initially bare amorphous InGaZnO4, after replacing 7.7 O per nm² by 2 Cl each, reaction O(surface) + Cl2(g) → 2 Cl(surface) + 1/2 O2(g), 1.16 nm² cell by HSE06//r2SCAN+rVV10 (remark: not checked against measurements; a rebuilt layer, which a real surface needn't reach; one patch of a glass that a learned potential made) -> mean reaction energy (from zero up to this coverage) -1.04 eV
ZrO2(-111) (monoclinic, initially bare) after O → S substitution at 0.8 nm⁻², reaction O(surface) + H2S(g) → S(surface) + H2O(g), cell area 1.33 nm² by r2SCAN+rVV10 (remark: not checked against measurements) -> mean reaction energy (from zero up to this coverage) -0.47 eV
O/Cu(111) with 9.1 O atoms nm⁻² adsorbed on the originally clean surface, reaction H2O(g) → O(surface) + H2(g), cell area 0.66 nm² by RPBE//r2SCAN+rVV10 (remark: r2SCAN+rVV10 missed its lab check; a rebuilt layer, which a real surface needn't reach) -> mean reaction energy (from zero up to this coverage) 1.23 eV
one-OH-one-H-per-dimer Si(100)-(2×1) with all OH on the same side of the row, after 1.7 nm⁻² of the OH is displaced by Cl, reaction OH(surface) + HCl(g) → Cl(surface) + H2O(g), cell area 1.18 nm² by rev-vdW-DF2//r2SCAN+rVV10 (remark: r2SCAN+rVV10 missed its lab check on metals) -> mean reaction energy (from zero up to this coverage) -0.23 eV, mean reaction energy (from 0.8 per nm² up to this coverage) -0.24 eV
TiO2(110) (rutile, initially clean) + 3.5 HCl(ads) per nm², reaction HCl(g) → HCl(surface, split or whole), cell area 1.15 nm² by HSE06//r2SCAN+rVV10 (remark: not checked against measurements; a rebuilt layer, which a real surface needn't reach; sensitive to the slab's thickness) -> mean reaction energy (from zero up to this coverage) -1.00 eV, mean reaction energy (from 2.6 per nm² up to this coverage) -0.83 eV
initially bare W(110), after adsorbing 10.6 Cl per nm², reaction Cl(g) → Cl(surface), 0.85 nm² cell by rev-vdW-DF2//r2SCAN+rVV10 (remark: r2SCAN+rVV10 missed its lab check) -> mean reaction energy (from zero up to this coverage) -3.84 eV
initially bare NiAl(110), after adsorbing 8.7 F per nm², reaction HF(g) → F(surface) + 1/2 H2(g), 0.92 nm² cell by RPBE//r2SCAN+rVV10 (remark: r2SCAN+rVV10 missed its lab check; a rebuilt layer, which a real surface needn't reach) -> mean reaction energy (from zero up to this coverage) -1.11 eV
hydroxylated wurtzite ZnO(0001) bearing 5.6 μ-OH per nm², after Cl replaced 1.8 OH per nm², reaction OH(surface) + 1/2 Cl2(g) → Cl(surface) + 1/2 O2(g) + 1/2 H2(g), cell area 1.08 nm² by HSE06//r2SCAN+rVV10 (remark: not checked against measurements; a rebuilt layer, which a real surface needn't reach; the polar slab has an unscreened field) -> mean reaction energy (from zero up to this coverage) 0.46 eV
AlN(10-10), with one F on each top Al and one H on each top N, after replacing 3.2 N per nm² by 3 F each, reaction N(surface) + 3/2 F2(g) → 3 F(surface) + 1/2 N2(g), 0.93 nm² cell by r2SCAN+rVV10 (remark: not checked against measurements; a rebuilt layer, which a real surface needn't reach) -> mean reaction energy (from zero up to this coverage) -10.23 eV
initially bare TiN(100) after substitution of 8.4 N per nm², each by 3 F, reaction N(surface) + 3 HF(g) → 3 F(surface) + NH3(g), cell area 0.71 nm² by rev-vdW-DF2//r2SCAN+rVV10 (remark: not checked against measurements; a rebuilt layer, which a real surface needn't reach) -> mean reaction energy (from zero up to this coverage) -2.77 eV, mean reaction energy (from 5.6 per nm² up to this coverage) -1.94 eV
slab of Si0.5Ge0.5(100)-(2×1) with each dimer atom's dangling bond saturated by one H and a further 3.3 O atoms adsorbed per nm², reaction 1/2 O2(g) → O(surface), cell area 1.23 nm² by RPBE//r2SCAN+rVV10 (remark: r2SCAN+rVV10 missed its lab check on metals; a rebuilt layer, which a real surface needn't reach; one random arrangement of the alloy) -> mean reaction energy (from zero up to this coverage) -3.17 eV, mean reaction energy (from 1.6 per nm² up to this coverage) -3.30 eV
N/Al(110) with 6.7 N atoms nm⁻² adsorbed on the originally clean surface, reaction 1/2 N2(g) → N(surface), cell area 0.90 nm² by RPBE//r2SCAN+rVV10 (remark: r2SCAN+rVV10 missed its lab check; a rebuilt layer, which a real surface needn't reach) -> mean reaction energy (from zero up to this coverage) -1.18 eV, mean reaction energy (from 4.4 per nm² up to this coverage) -1.45 eV
H-terminated Ge(111) surface, one H atop each top Ge atom, after I substitution of 0.8 H nm⁻², reaction H(surface) + HI(g) → I(surface) + H2(g), cell area 1.25 nm² by HSE06//r2SCAN+rVV10 (remark: r2SCAN+rVV10 missed its lab check on metals) -> mean reaction energy (from zero up to this coverage) -0.82 eV
HF-treated Al2O3(0001) (alpha phase, bare before treatment, 10.2 molecules adsorbed per nm²), reaction HF(g) → HF(surface, split or whole), cell area 1.37 nm² by r2SCAN+rVV10 (remark: not checked against measurements; a rebuilt layer, which a real surface needn't reach) -> mean reaction energy (from zero up to this coverage) -1.96 eV, mean reaction energy (from 7.3 per nm² up to this coverage) -1.59 eV
F/Ir(111) with 11.8 F atoms nm⁻² adsorbed on the originally clean surface, reaction 1/2 F2(g) → F(surface), cell area 0.76 nm² by RPBE//r2SCAN+rVV10 (remark: r2SCAN+rVV10 missed its lab check) -> mean reaction energy (from zero up to this coverage) -2.05 eV, mean reaction energy (from 7.9 per nm² up to this coverage) -1.97 eV
initially bare Mo(100), after adsorbing 2.5 F per nm², reaction HF(g) → F(surface) + 1/2 H2(g), 0.79 nm² cell by RPBE//r2SCAN+rVV10 (remark: r2SCAN+rVV10 missed its lab check; a rebuilt layer, which a real surface needn't reach; r2SCAN+rVV10's magnetism here may be an artefact) -> mean reaction energy (from zero up to this coverage) -1.31 eV
Br/Ag(100) with 6.0 Br atoms nm⁻² adsorbed on the originally clean surface, reaction 1/2 Br2(g) → Br(surface), cell area 1.33 nm² by r2SCAN+rVV10 (remark: this method missed its lab check) -> mean reaction energy (from zero up to this coverage) -2.04 eV, mean reaction energy (from 3.0 per nm² up to this coverage) -1.97 eV
α-cristobalite SiO2(101) (4.9 single silanols nm⁻²) following replacement of 4.9 OH nm⁻² by F, reaction OH(surface) + HF(g) → F(surface) + H2O(g), cell area 1.63 nm² by rev-vdW-DF2//r2SCAN+rVV10 (remark: not checked against measurements) -> mean reaction energy (from zero up to this coverage) -0.31 eV, mean reaction energy (from 3.7 per nm² up to this coverage) -0.29 eV
O/Ru(10-10) with 17.4 O atoms nm⁻² adsorbed on the originally clean surface, reaction H2O(g) → O(surface) + H2(g), cell area 0.92 nm² by r2SCAN+rVV10 (remark: this method missed its lab check; a rebuilt layer, which a real surface needn't reach; r2SCAN+rVV10's magnetism here may be an artefact) -> mean reaction energy (from zero up to this coverage) 0.34 eV
pristine InP(110) after adsorption of 6.1 HCl/nm², reaction HCl(g) → HCl(surface, split or whole), cell area 1.47 nm² by rev-vdW-DF2//r2SCAN+rVV10 (remark: r2SCAN+rVV10 missed its lab check on metals; a rebuilt layer, which a real surface needn't reach) -> mean reaction energy (from zero up to this coverage) -1.17 eV, mean reaction energy (from 4.1 per nm² up to this coverage) -0.47 eV
hydroxylated monoclinic HfO2(001), with 7.6 bridging OH per nm², after adsorbing 3.8 HCl per nm², reaction HCl(g) → HCl(surface, split or whole), 1.05 nm² cell by rev-vdW-DF2//r2SCAN+rVV10 (remark: not checked against measurements) -> mean reaction energy (from zero up to this coverage) -1.34 eV, mean reaction energy (from 1.9 per nm² up to this coverage) -1.20 eV
fluorinated rutile SnO2(110), with 4.7 terminal F and 4.7 bridging F per nm², after adsorbing 1.6 HF per nm², reaction HF(g) → HF(surface, split or whole), 1.29 nm² cell by RPBE//r2SCAN+rVV10 (remark: not checked against measurements; sensitive to the slab's thickness) -> mean reaction energy (from zero up to this coverage) -0.01 eV, mean reaction energy (from 0.8 per nm² up to this coverage) -0.01 eV
HF-adsorbed hydroxylated β-Ga2O3(010) (4.4 HF/nm² on a surface with 5.8 terminal and 5.8 bridging OH/nm²), reaction HF(g) → HF(surface, split or whole), cell area 1.37 nm² by RPBE//r2SCAN+rVV10 (remark: not checked against measurements) -> mean reaction energy (from zero up to this coverage) -0.74 eV, mean reaction energy (from 2.9 per nm² up to this coverage) -0.83 eV
initially clean GaAs(110) after adsorption of 8.9 Cl atoms per nm², reaction 1/2 Cl2(g) → Cl(surface), cell area 1.35 nm² by r2SCAN+rVV10 (remark: this method missed its lab check on metals; a rebuilt layer, which a real surface needn't reach) -> mean reaction energy (from zero up to this coverage) -1.79 eV, mean reaction energy (from 5.9 per nm² up to this coverage) -1.34 eV